First-principles data

We ran RPBE on r2SCAN geometries on Pd impurity in RhAl (rhodium aluminide) [Pm-3m] (element-rich limits at μi = μi(pure element) or where a vacancy formation energy reaches zero, other compounds neglected) (remark: the same calculation in r2SCAN missed its lab check; may not be converged with the cell's size; this route is in doubt) and found that its equilibrium activation energy of diffusion by Al vacancies, from its most stable site (Rh-rich) is 2.97 eV and its equilibrium activation energy of diffusion by Al vacancies, from its most stable site (Al-rich) is 7.10 eV.